Calculations on the reaction NiCl* → Ni* + Cl* on Al/Ni-terminated NiAl(110) precovered with 6.4 CH per nm² (A = 0.94 nm²) with rev-vdW-DF2 (remark: this method missed its lab check on clean surfaces' barriers; the layer has a lower arrangement that the search missed; counts from the reactant's rearranged layer) yield a coverage-induced shift of the transition-state energy from its clean-surface value, both relative to the gas phase of -0.27 eV.
Calculations on wz-GaN with a cation-site Sc concentration of 50% ((0001) thin film, +1% epitaxial strain, one Ga$_{24}$Sc$_{24}$N$_{48}$ SQS supercell, lowest unconstrained path found for ferroelectric switching of 48 f.u.) with HSE06 on r2SCAN+rVV10 geometries (remark: not checked against measurements) yield a ferroelectric switching energy barrier of 53.6 meV per formula unit.
With transition-state theory on r2SCAN+rVV10, we obtain for tetrakis(dimethylamido)hafnium adsorbed on a full inhibitor layer of butanethiol (bound by BuSH + OH* → C4H9S* + H2O; 5.7 per nm²), less one molecule per cell, on native oxide of Co metal (wurtzite CoO(0001) model, 5.7 bridging OH groups per nm²) (1.40 nm² supercell, gas pressure 10 Pa) (remark: not checked against measurements; with estimated vibrations) a log10 of the fractional coverage of physisorbed or chemisorbed intact molecules in equilibrium with the gas at 250 °C, not counting reactions of -10.6.
Calculations on a pseudomorphic V film on the bare cubic TaN(100) surface with rev-vdW-DF2 (remark: the same calculation in r2SCAN+rVV10 missed its lab check on wetting; depends on the slab's thickness, as the crystal is unstable; a soft, vacancy-free slab, unlike the real crystal; the slab's layers can slide, which moves energies by 0.2 eV) yield a per-atom energy of deposited monolayer 1 relative to the unstrained bulk metal (negative if the film wets the substrate) of 0.59 eV, an energy per atom to add ML 2, referenced to strain-free bulk metal of -0.62 eV and a Δγ = (E$_{ML}$/sub − E$_{sub}$ − N E$_{bulk}$)/A of 0.98 J/m².
With PBEsol ΔSCF on r2SCAN geometries, we obtain for C on Si's site next to interstitial F in diamond cubic Si (Fd-3m) (charge -1, atom: Si with 1 F at 1.89 Å, 1 C at 2.07 Å and 3 Si at 2.42 to 2.46 Å, 1.9 Å from the defect) (remark: such values missed their lab check; one k-point can split like atoms by about 0.3 eV; the frozen core may make Si's shifts 10 to 20% too large) a Si 2p BE shift vs. pristine crystal of 0.56 eV.
With PBEsol on r2SCAN geometries, we obtain for the model's 25 Ti atoms bonded to five N and one O in the electrode in a stack of metal-insulator-metal stack (amorphous HfO$_2$, TiN(001) electrodes) (remark: atoms' shifts narrowly missed their lab check; one small model of the interface; the stack has a lower, rebuilt form) an average initial-state Ti 2p core-electron binding energy shift (ΔCEBE) from the mean line in the electrode interior of 0.09 eV, a min. initial-state Ti 2p BE shift vs. the mean BE inside the electrode of -0.08 eV and a highest titanium 2p core-level binding-energy shift (initial state) from the average over the interior of the electrode of 0.33 eV.
With HSE06+rVV10 on r2SCAN+rVV10 geometries, we obtain for isolated Ga atom on free-standing monolayer h-BN with a tetravacancy (one N and its 3 neighbours removed) whose 6 rim sites are occupied by O (remark: the same calculation in r2SCAN+rVV10 missed its lab check) an E$_b$ at the lowest-energy site, relative to the free atom (positive = bound) of 0.39 eV, a transition-state energy relative to the isolated atom, for passage through the sheet of -0.01 eV, a most favorable site energy, adatom on the perfect sheet as reference of -0.08 eV and a transition-state energy for passing through the sheet, relative to an adatom on the pristine sheet of 0.30 eV.
Calculations on CH$_3$C(O)$_2$CHC(CH$_3$)O* + O* → CH$_3$C(O)$_2$CHC(CH$_2$)O* + OH* on Mo(110) with optB88-vdW//rev-vdW-DF2 (remark: not checked against measurements) yield an energy change of the surface reaction, each species adsorbed on its own of 0.65 eV.
With LAK on r2SCAN geometries, we obtain for a Ga atom (bonded to 5 O; to 4 O without the defect; 3.22 Å from the defect) at an O vacancy holding one H (charge +1; as H on metal; the missing O was bonded to 2 Ga and 2 Zn; nearest metals Zn at 1.7 Å, Ga at 1.7 Å, Ga at 2.3 Å, Zn at 2.6 Å and Zn at 3.6 Å) in InGaZnO$_4$ in the amorphous phase (remark: such values missed their lab check; a learned potential made the glass) a C_Q(⁷¹Ga) of 30.2 MHz.
Calculations on the gas-phase dissociation V(OMe)⁻ → V + OCH3⁻ with ωB97M-V//ωB97X-D3(BJ) (remark: not checked against measurements; a ground state's spin is unsure) yield a dissociation energy at 0 K of 2.99 eV.
Calculations on a vacancy on the aluminum sublattice complexed with hydrogen at an interstitial site ($\mathrm{V_{Al}}$–$\mathrm{H_{i}}$) in wurtzite aluminum nitride (charge -1, spin 1/2, about Cs symmetry, nucleus: Al with 4 N at 1.87 to 1.90 Å, 1.87 Å from the atom with the most spin) with DD-PBE0 on HSE06 geometries yield a ²⁷Al quadrupolar coupling constant of 3.93 MHz and a Voronoi atomic spin population ρ of 0.001 electrons.
Calculations on the reaction Ru(cod)(CO)3* → Ru(CO)3* + cod* on Ru(0001) (cod: 1,5-cyclooctadiene) with RPBE//rev-vdW-DF2 yield a transition-state level on the energy profile, with the gas-phase reactant as zero of 0.88 eV.
With rev-vdW-DF2, we obtain for dissociation of adsorbed cyclo[CH(O)CH$_2$CHCHCHCH$_2$CH$_2$CH] into cyclo[CH$_2$CH$_2$CHCHCH$_2$CHCHCH]* and O* on Cu(111) (remark: not checked against measurements) an energy change of the surface reaction, each species adsorbed on its own of -0.11 eV.
With rev-vdW-DF2, we obtain for an ordered monolayer of the silanetriol C6H8O3Si (O-H* + R-Si(OH)3 → O-Si(OH)2R* + H2O, R = phenyl) on hydroxylated α-Al$_2$O$_3$(0001) (15.3 bridging OH/nm²) (molecular coverage 5.11 nm⁻², 2 per periodic cell) (remark: this kind of calculation missed its lab check; such tilts were far too large; the silanes aren't cross-linked) an average chain tilt angle with respect to the surface normal of 13 °.
Calculations on polar orthorhombic (Pca21) HfO2 ((011) film at -3% biaxial strain) with DFT (PBEsol) (remark: not checked against measurements) yield an a-axis lattice constant of 5.071 Å, a cell parameter b of 5.031 Å and a lattice constant c of 5.032 Å.
With r2SCAN+rVV10 on r2SCAN geometries, we obtain for an extra Cu atom in porous OSG (SiCOH) with CH3:Si = 2:3 (charge -1, Fermi level at the gap centre, ⟨lowest-energy site⟩ averaged over the simulation cells) (remark: not checked against measurements; the glass is a bond-switching model) a solution energy with bulk copper as the reference state of 4.24 eV and a solution energy with a gas-phase Cu atom as reference of 0.11 eV.
Calculations on Pt(CH$_2$CHCH$_2$) on the silicon-terminated PtSi(011) surface, Miller index referred to axes b < a < c with r2SCAN+rVV10//rev-vdW-DF2 (remark: the same calculation in rev-vdW-DF2 missed its lab check) yield a formation energy relative to Pt(s), CH$_4$(g) and H$_2$(g) of 1.94 eV.
With r2SCAN+rVV10, we obtain for polar o-phase (Pca21) HfO$_2$(001) with RuAl(110) top and bottom contacts shorted together (8-cation-layer monodomain film, abrupt interfaces, CsCl-type RuAl electrodes strained to match, cubic fluorite as the polarization reference) (remark: the same calculation in HSE06 missed its lab check) an electron barrier Φ$_e$ at the interface with negative bound polarization charge of 1.87 eV, a φ$_{Bn}$ at the interface where P points from the film into the electrode of 2.32 eV, a depth of the valence-band maximum below the electrode Fermi level (P away from the interface) of 3.13 eV and a p-type SBH (polarization into the interface) of 2.68 eV.
Calculations on gaseous AlCl2Br (name: bromodichloroaluminium) with ωB97M-V without VV10//ωB97X-D3(BJ) (remark: not checked against measurements) yield an orientationally averaged static electronic polarizability of 10.6 Å^3.
With HSE06 on r2SCAN geometries, we obtain for an In atom (with a share of the trapped electrons; neighbours O at 2.18, 2.25, 2.25 and 2.26 Å; nearest metal In at 3.08 Å; 1.91 Å from the defect) at an O vacancy holding one H (charge -1; as H on metal; the missing O was bonded to 3 In; nearest metals In at 1.8 Å, In at 1.9 Å, In at 2.2 Å, In at 3.5 Å and In at 3.5 Å) in In$_2$O$_3$ in the amorphous phase (remark: such values missed their lab check, which had only other elements; a learned potential made the glass; it may ionize in a larger cell; metals trap two of the electrons, and in HSE06 such forms are almost never as stable as charge +1; the sign means little, as η is near 1) a ¹¹⁵In nuclear quadrupole coupling constant (C_Q) of 223 MHz and a η$_Q$ of 0.91.
With LAK on r2SCAN geometries, we obtain for an O atom (bonded to 3 In and 1 Ga; 2.70 Å from the defect) at an O vacancy holding one H (charge +1; as H on metal; the missing O was bonded to 3 In; nearest metals In at 2.1 Å, In at 2.1 Å, In at 2.1 Å, Ga at 3.5 Å and In at 3.8 Å) in a-InGaZnO (In:Ga:Zn = 3:1:1) (remark: such values missed their lab check; a learned potential made the glass) a ¹⁷O quadrupole coupling C_Q (eQV_zz/h) of 2.21 MHz.
With r2SCAN+rVV10, we obtain for tetragonal (P42/nmc) ZrO2 with Al on 6.25% of the cation sites, Ce on 3.12% of the cation sites and compensating vacancies on 1.56% of the O sites (stress-free, one quasi-random Zr29Al2CeO63 cell) (remark: the tetragonal cell is distorted, and is tetragonal only on average) a mass per unit volume of 5.910 g/cm3 and an effective polar vibrational mode frequency of 241 cm^-1.
Calculations on gaseous Mo(PhEt)2 (name: bis(ethylbenzene)molybdenum) with ωB97M-V//ωB97X-D3(BJ) (remark: not checked against measurements) yield a VIE of 5.09 eV and an adiabatic ionisation energy of 5.11 eV.
With r2SCAN with HSE06 band edges, we obtain for Sn on La's site in hexagonal La2O3 (P-3m1) (in the growth that favours it most, with chemical potentials relative to the elements of 0 eV for Sn and -4.48 eV for La) (remark: not checked against measurements) a defect formation energy of the +1 charge state for E$_F$ at the valence band edge of -1.47 eV, a defect formation energy of the 0 charge state for E$_F$ at the valence band edge of 1.67 eV, a defect formation energy of the -1 charge state for E$_F$ at the valence band edge of 4.33 eV and a formation energy with the Fermi level at midgap of 1.18 eV.